Calculated properties

When the reaction O-H* + O-Ta(NtBu)(NEt2)2* → (O)2Ta(NtBu)(NEt2)* + HNEt2 (later ligand exchange; following O-H* + Ta(NtBu)(NEt2)3 → O-Ta(NtBu)(NEt2)2* + HNEt2; the grafted Ta is bonded to two O and one OH of the surface) on hydroxylated m-HfO2(001) surface with 7.6 nm⁻² of bridging OH (computational cell spanning 1.06 nm^2) is calculated with rev-vdW-DF2//r²SCAN+rVV10 (remark: r2SCAN+rVV10 missed its lab check on barriers; the path ends above the lowest product, and the step's own rise may be far lower), the overall Ea (max. rise from any state to a later state, incl. desorption) is 1.58 eV.